## K₄HfSb₂F₁₄ [P-1]
r2SCAN results
calculated least direct gap: 5.41 eV
calculated band gap with spin-orbit coupling: 5.36 eV

## TiIr₄Zn₂Ge [P4/mmm]
r2SCAN results
mean interband ε2 from 800 to 2500 nm: 23

## Ca₂BN₂F [Pnma]
GW (G0W0 from r²SCAN) results
calculated least direct gap: 5.02 eV
quasiparticle weight at valence top: 0.78
quasiparticle weight at conduction bottom: 0.84

## Cs₂K(CO₃)₂ [C2/m]
r2SCAN results
electrons per atom (filled shells, O 2p): 4.8
band centre from the Fermi level (filled shells, O 2p): -3.14 eV

## Na₄Sn₃F₁₀ [C2/c]
r2SCAN results
electron density of states mass: 3.7 m_e
effective density of conduction states at 300 K: 1.8e+20 per cm³
distance to the next conduction band: 0.00 eV
hole mass: 3.5 m_e
hole density of states mass: 5.5 m_e
effective density of valence states at 300 K: 3.2e+20 per cm³

## Ni3Rh2Pt4 [C2/m]
r2SCAN results
site moments (Rh): 0.88 μB

## MgCoCl₄·8H₂O [P-1]
r²SCAN+U+rVV10 results
nearest neighbours (O–H): 0.97 Å
nearest neighbours (Co–O): 2.04 Å
nearest neighbours (Mg–O): 2.05 Å
nearest neighbours (H–Cl): 2.14 Å

## AgZn₈Ga₂ [C2/m]
r2SCAN results
colour CIELAB (L*): 92
colour CIELAB (a*): 0.00
colour CIELAB (b*): 2
colour CIELAB (C*): 2